Calculated properties

Formula	Space group	System	Theory	Remark	Result	lab value
Sn2PbZnP3Sb	#1	(100) biaxial strain, ε = -1%	PBEsol	-	elastic strain energy 0.663 meV per atom; average in-plane normal stress (+ tensile, − compressive) -0.403 GPa	-
zinc-blende MgTe	-	(001) biaxial strain, ε = +1.6%	PBEsol	without LO-TO splitting	ω_max(Γ) 238 cm-1	unstrained MgTe (phase not stated): zone-centre TO phonon 235 cm⁻¹ (300 K, Raman spectroscopy)
PbK2Se2O8	#166	-2.4% (11-20) biaxial strain, out-of-plane dimension fixed	r2SCAN	-	average nearest-neighbour interatomic distance 1.858 Å; distance from oxygen to the closest atom in its first coordination shell 1.635 Å; longest O bond length in the first coordination shell 1.648 Å	-
SrLaAg2P2	P-3m1	-	HSE06	without LO-TO splitting	ω_max(Γ) 265 cm-1	-